Computed values

tetragonal BaTiO3 (barium metatitanate) in #99, tetragonal perovskite structure, in tension along [001], other stresses relaxed by r2SCAN meta-GGA (remark: in r2SCAN the structure is unstable, or nearly so, even before it's strained) → distance between the Ba-O neighbours that the load stretches most (at 8.8% tensile strain) 2.790 Å, distance between the Ba-O neighbours that the load stretches most (at 9.4% tensile strain) 2.789 Å, distance between the Ba-O neighbours that the load stretches most (at 10% tensile strain) 2.789 Å, distance between the Ba-O neighbours that the load stretches most (at 10.6% tensile strain) 2.789 Å, distance between the Ba-O neighbours that the load stretches most (at 11.2% tensile strain) 2.790 Å, distance between the Ba-O neighbours that the load stretches most (at 11.9% tensile strain) 2.790 Å